Calculated properties

the reaction RuCp2* → Ru(Cp)* + (Cp)* on Al-terminated RuAl(100) precovered with 2.5 (Cp) per nm² (lateral cell area: 1.61 nm²) was studied in RPBE//rev-vdW-DF2 (remark: only an estimate, as no saddle converged; the reactant is unbound in this method, so this means little), where its forward activation barrier from the adsorbed reactant equals 3.54 eV.
Within CCSD(T)//ωB97X-D3(BJ), the gas-phase dissociation Ru(allyl)(CO)2 → Ru(CO)2 + allyl (remark: not checked against measurements) is found to have a bond strength (BDE, 0 K) of 3.13 eV.
The reaction Sc(CO)* + 3 F* → Sc vacancy + ScF3(CO)(g) at a top Sc atom (originally bonded to 6 F) on ScF3(100) (6-fold coordinated site) (A = 1.62 nm² per surface cell) was studied in rev-vdW-DF2//r2SCAN+rVV10 (remark: not checked against measurements; a state may be metastable; includes a rearrangement of the surface; the vacancy's form may be peculiar to r2SCAN+rVV10), where its ΔE_des of the etch product equals 4.00 eV.
An In atom (bonded to 5 O; 3.82 Å from the defect) at interstitial H (charge +1; as a hydroxyl; nearest metals Ga at 2.4 Å, In at 2.6 Å, Ga at 2.9 Å, In at 2.9 Å and In at 3.1 Å) in amorphous In-Ga oxide (In:Ga = 2:1) was studied in r2SCAN (remark: such values missed their lab check, which had only other elements; a learned potential made the glass), where its ¹¹⁵In C_Q equals 169 MHz and its electric-field-gradient (EFG) asymmetry η equals 0.64.
Within HSE06 on r2SCAN geometries, a Zn atom (bonded to 4 O; 2.77 Å from the defect) at an O vacancy holding one H (charge +1; as H on metal; the missing O was bonded to 3 In and 1 Zn; nearest metals In at 2.0 Å, In at 2.1 Å, Zn at 2.5 Å, In at 2.6 Å and Zn at 3.2 Å) in amorphous In-Ga-Zn oxide (In:Ga:Zn = 2:1:3) (remark: such values missed their lab check; a learned potential made the glass; the sign means little, as η is near 1) is found to have a C_Q (e²qQ/h) of ⁶⁷Zn of 20.8 MHz.
One Kr atom in Sc2O3 glass (at one cell's bottleneck, in a ring of 4 Sc and 4 O atoms, centred 1.62 Å from the nearest atom of the undisturbed glass, closest contact Kr to O 2.41 Å) was studied in r2SCAN on r2SCAN+rVV10 geometries (remark: not checked against measurements; a learned potential made the glass; bonds of the glass change; a lower path may be missing), where its permeation barrier (highest point on the lowest-barrier path through the glass, relative to the free gas) equals 6.42 eV and its overall diffusion barrier along the optimal minimum-energy path (MEP) through the glass, referenced to the lowest-energy site equals 3.04 eV.
Within r2SCAN+rVV10, the band of the Si-O stretch of OH bonded to Si (mixed with the motion of the slab's own bonds; the lower in wavenumber of 2 such; one mode per cell) at the reacting site before the step O-H* + O-MoOCl3* → (O)2MoOCl2* + HCl (earlier: MoOCl4 binds at O-H and loses Cl as HCl) on amorphous SiO2 with a surface OH density of 4.1 nm⁻² (A_cell = 1.5 nm²) (remark: not checked against measurements; one small patch, and a learned potential made the glass) is found to have an IR intensity per cell with the field normal to the surface of 9.5 km/mol.
Within r2SCAN+rVV10//rev-vdW-DF2, Ni(cyclo[C(CHCH3)CHCHCHCH]) adsorbed on Ni/Si-terminated NiSi(010) (axes b < a < c) (remark: the same calculation in rev-vdW-DF2 missed its lab check; a bond is so stretched that an adsorbate may be little more than its pieces) is found to have a formation energy, ΔE_form, using solid Ni, CH4 gas and H2 gas as references of 5.60 eV.
Within one-shot HSE06 on r2SCAN+rVV10 orbitals and geometries, an unsupported (101) nanosheet comprising 6 cationic layers of t-ZrO2 (P42/nmc) (indexed on a 3.6 × 3.6 × 5.2 Å cell, with 2 H2O taken up on each face, doped with 1 Sr for Zr and 1 O vacancy per 45 Å² cell, dopants in the second cation layer) (remark: not checked against measurements; includes a lasting rearrangement of the host) is found to have a dopant solution energy (rocksalt SrO consumed, monoclinic ZrO2 formed) of -0.353 eV per Sr.
Within r2SCAN ΔSCF, the Sn_Hf–Cu_i center in monoclinic HfO2 (charge -1, atom: Sn with 6 O at 2.09 to 2.68 Å and 1 Cu at 2.42 Å, part of the defect) (remark: such values missed their lab check, which had only other elements) is found to have a Sn 3d core-level binding energy shift relative to substitutional Sn on the Hf site in charge state 0 of -2.08 eV, a Sn 3d initial-state CLS vs. Sn_Hf (q = 0) of -1.69 eV and a final-state relaxation contribution to the Sn 3d BE shift (reference: Sn on the Hf sublattice at charge 0) of -0.39 eV.
the reaction Al(acac)Cl* → Al(acac)* + Cl* on Al-terminated Ni2Al3(10-11) (acac: acetylacetonate) was studied in rev-vdW-DF2 (remark: this method puts whole depositions too far uphill), where its surface reaction energy ΔE, each adsorbate in its own cell equals 0.22 eV.
Mg on B's site next to a vacancy of N in h-BN (P63/mmc) (at the measured lattice, charge -1, spin 1/2, about Cs symmetry) was studied in DD-PBE0 on HSE06 geometries, where its combined contribution of all boron atoms to the net spin magnetisation equals 0.75 electrons, its combined contribution of all magnesium atoms to the net spin magnetisation equals 0.09 electrons and its combined contribution of all nitrogen atoms to the net spin magnetisation equals 0.16 electrons.
The Ir_Al defect in ordered Ga0.25Al0.75P (P-43m) (ordered alloy) was studied in HSE06 (remark: a charge may not be stable), where its q_min (lowest stable charge state) equals -2 e.
Within HSE06, a C atom (bonded to 2 H at 1.08 to 1.10 Å and 2 Si at 1.96 to 1.99 Å; bonded to the added H; 0.7 Å into the amorphous SiO2 from the interface at the Si face (0001) of 4H-SiC) at interstitial H (charge +1; 1.1 Å into the amorphous SiO2 from the interface at the Si face (0001) of 4H-SiC) in a stack of nitrided SiO2 film on the polar 4H-SiC surfaces (remark: one small model of the interface) is found to have a ground-state intrinsic atomic orbital (IAO) charge on the carbon atom of -0.81 e.
Within r2SCAN, an O atom (bonded to 3 Ga at 1.82 to 1.89 Å) in gallium zinc oxide (amorphous, 5 Ga per 1 Zn) (pristine structure from quench run 3) (remark: such values missed their lab check; a learned potential made the glass) is found to have a ¹⁷O quadrupole coupling constant (C_Q) of 4.01 MHz and an electric-field-gradient (EFG) asymmetry η of 0.86.
Within optB88-vdW//rev-vdW-DF2, the elementary step N2O* → NO* + N* on (CH3)3CN-covered Mo(110) with 2.9 preadsorbed (CH3)3CN per nm² (lateral cell area: 1.75 nm²) (remark: the same calculation in rev-vdW-DF2 missed its lab check on clean surfaces' barriers; the clean surface's cell may differ in width; the clean surface's value is doubtful) is found to have an ETS(covered) − ETS(clean), both relative to the gas phase of 0.04 eV.
the reaction NH3* → NH2* + H* on Rh(211) precovered with 1.7 hfac per nm² (1.78 nm² cell, hfac: hexafluoroacetylacetonate) was studied in optB88-vdW//rev-vdW-DF2 (remark: the same calculation in rev-vdW-DF2 missed its lab check on clean surfaces' barriers; the layer has a lower arrangement that the search missed; the search may have missed a lower arrangement of the layer; the clean surface's cell may differ in width), where its ETS(covered) − ETS(clean), both relative to the gas phase equals -0.16 eV.
gaseous AlMe2(AsH3) (name: (arsine)dimethylaluminium) was studied in binary-encounter-Bethe (BEB) theory on G0W0 levels//ωB97X-D3(BJ) (remark: not checked against measurements), where its electron collisional ionisation rate coefficient in a Maxwellian plasma with kT_e = 2 eV equals 1.6e-15 m³/s, its electron collisional ionisation rate coefficient in a Maxwellian plasma with kT_e = 3 eV equals 7.6e-15 m³/s, its electron collisional ionisation rate coefficient in a Maxwellian plasma with kT_e = 5 eV equals 3.5e-14 m³/s and its electron collisional ionisation rate coefficient in a Maxwellian plasma with kT_e = 10 eV equals 1.4e-13 m³/s.
Vacancy-assisted Re migration in VN (P-6m2) (at a V lattice site with a paired V vacancy, rich limits bounded by the pure elements or by spontaneously forming vacancies, no competing compounds included) was studied in r2SCAN (remark: this method missed its lab check; diffusion in real samples may be far faster), where its V-rich activation energy for diffusion via equilibrium vacancies equals 7.36 eV and its N-rich activation energy for diffusion via equilibrium vacancies equals 4.65 eV.
Within r2SCAN, the Te_Si–C_i center in diamond cubic Si (net magnetization 1 μB (q = +1), 0 μB (q = 0)) (remark: such values missed their lab check) is found to have a full width at half maximum of the emission band at 0 K for electron capture at charge +1 of 0.10 eV and a PL FWHM (0 K, hole capture, initial charge 0) of 0.11 eV.
Within r2SCAN ΔSCF on r2SCAN+rVV10 geometries, a Cl atom (bonded to Al of the surface; one of 2 alike) of reacted WOCl4 (split into Cl2OW (on Al and O) and 2 × Cl (on Al)) on clean (0001) face of Al2O3 in the alpha phase (θ = 0.73 nm⁻²) (remark: not checked against measurements; other products may be lower) is found to have a Cl 2p3/2 binding energy shift relative to Cl bonded to W in gas-phase WOCl4 of -3.03 eV, an initial-state contribution to the Cl 2p3/2 core-level shift relative to Cl bonded to W in gas-phase WOCl4 of -2.90 eV and a final-state contribution to the Cl 2p3/2 core-level shift relative to Cl bonded to W in gas-phase WOCl4 of -0.13 eV.
The band of the rock of NH2 bonded to Si (the higher in wavenumber of 2 such; one mode per cell) at the reacting site after the step N-H* + HfCp(NMe2)3 → N-Hf(C5H5)(NMe2)2* + HNMe2 on (0001)-oriented β-Si3N4 with 6.0 NH2 and 6.0 NH surface species per nm² (A_cell = 1.5 nm²) was studied in PBEsol (remark: not checked against measurements; the product may have lower forms; rough, from few k-points), where its infrared band strength per cell, summed over the two in-plane axes equals 86 km/mol.
The Nb_Zr–Va_O center in monoclinic ZrO2 (P21/c) (charge 0, spin 1/2, on the O site with 4 Zr at a mean 2.21 Å, about C1 symmetry, nucleus: Zr with 6 O at 2.03 to 2.31 Å, 3.35 Å from the atom with the most spin) was studied in DD-PBE0 on HSE06 geometries (remark: hardly checked against measurements for such a metal; the isotropic part is numerically unsure by about 3 MHz; the isotropic part lacks core polarization), where its isotropic hyperfine parameter a for zirconium-91 equals 8.23 MHz.
Within transition-state theory with Eckart tunneling on r2SCAN-D4//ωB97X-D3(BJ), the gas-phase ligand exchange Mo(CH2CHCH2)Cp(CO)2 + SiH3N(CH3)2 → Mo(N(CH3)2)Cp(CO)2 + SiH3CH2CHCH2 (remark: not checked against measurements; a lower saddle may exist) is found to have a log10 rate constant (cm3 molecule-1 s-1, 100 °C, high-P limit) of -44.0, a log10 rate constant (cm3 molecule-1 s-1, 200 °C, high-P limit) of -38.3, a log10 rate constant (cm3 molecule-1 s-1, 300 °C, high-P limit) of -34.5 and a log10 rate constant (cm3 molecule-1 s-1, 400 °C, high-P limit) of -31.8.